Simulation summary

| compound | space group | system | functional | remark | defect formation energy [eV] |
|---|---|---|---|---|---|
| BaGeAs2O8 | C2/m, #12 | V_As^{0}, 36-atom simulation cell, with respect to the elemental phases | r2SCAN+rVV10 | - | 9.44 |
| Bi2Sb4Te9 | P3m1, #156 | V_Sb^{0} (site 4 of 4), 45-atom simulation cell, with respect to the elemental phases | PET-MAD-S 1.6+D3(BJ) (machine-learned potential) | - | 1.65 |
| RuRhAl2 | Fm-3m, #225 | V_Ru^{0}, 32-atom simulation cell, with respect to the elemental phases | r²SCAN | doubtful | 1.66 |
| RhCuZn6 | Pmm2, #25 | V_Cu^{0}, 32-atom simulation cell, with respect to the elemental phases | HSE06 | doubtful: it includes the strain energy of another functional's geometry | 0.64 |
| MgY2HfO6 | P21/c, #14 | V_Y^{0}, 40-atom simulation cell, with respect to the elemental phases | HSE06 | doubtful: it includes the strain energy of another functional's geometry | 13.69 |
| CaPd2Zn2 | I4/mmm, #139 | V_Pd^{0} (4-fold site), 30-atom simulation cell, with respect to the elemental phases | r2SCAN+SOC | doubtful: it includes the strain energy of another functional's geometry | 1.63 |
| CaIn2O4 | Cmcm | neutral O vacancy (next to 2 Ca and 3 In), 28-atom cell, from the pure elements | r2SCAN+D4 | - | 4.93 |
| FeSi-type TcSi | - | Si_Tc^{0}, 32-atom simulation cell, Tc-rich chemical potentials | HSE06 | doubtful: it includes the strain energy of another functional's geometry | 2.93 |
| HfZrTiPdNi3As4 | P1, #1 | V_Ni^{0} (4-fold site), 33-atom simulation cell, with respect to the elemental phases | PBEsol | - | 1.30 |
| Ag12In6Sn | R-3 | neutral In vacancy, 38-atom cell, from the pure elements | r²SCAN | - | 0.15 |
| Nb3Ru7Ir2 | P-4m2, #115 | V_Ru^{0} (site 4 of 4), 48-atom simulation cell, with respect to the elemental phases | PET-OMat-S (machine-learned potential) | - | 2.10 |
| WMoSe3Te | P-6m2, #187 | Te_W^{0}, 48-atom simulation cell, with respect to the elemental phases | r²SCAN | doubtful: it includes the strain energy of another functional's geometry | 5.28 |
| Sr2MgAg4Ga3 | P-4m2, #115 | Mg_Ag^{0} (site 1 of 3), 30-atom simulation cell, with respect to the elemental phases | r²SCAN | - | -0.02 |
| CrIrAl2 | Fm-3m, #225 | Cr_Ir^{0}, 32-atom simulation cell, with respect to the elemental phases | HSE06 | doubtful: it includes the strain energy of another functional's geometry | 3.06 |
| SnGe4Si9 | R3m, #160 | Si_Ge^{0} (next to 1 Si and 3 Sn), 42-atom simulation cell, with respect to the elemental phases | PET-OMat-S (machine-learned potential) | - | 0.00 |
| HfFe2B2 | I4/mmm, #139 | V_B^{0}, 40-atom simulation cell, with respect to the elemental phases | PBEsol | - | 2.88 |